Computed values

Within DFT (PBE), a (1 0 0) slab of orthorhombic NiTiSi (12.3 Å thick film) is found to have a specific surface energy of 2.66 J/m².
The (100) surface of TiMoN (Imma) (6.2 Å film) was studied in DFT (PBEsol), where its work function φ equals 3.80 eV.